{"compound": "wurtzite-stannite CdLi2GeS4(120) surface", "method": "r2SCAN+rVV10", "surface energy γ [J/m^2]": 0.43}
{"compound": "tetragonal Mo5Si3", "space_group": "I4/mcm", "system": "(001) surface", "method": "r2SCAN", "surface energy γ [J/m^2]": 2.42}
{"compound": "HfSe2S(101) surface", "space_group": "P2_1/m, no. 11", "method": "r2SCAN+rVV10", "surface energy γ [J/m^2]": 0.36}
{"compound": "Sc7As2Te2(010) surface", "space_group": "Imm2, no. 44", "method": "r2SCAN+rVV10", "surface energy γ [J/m^2]": 0.99}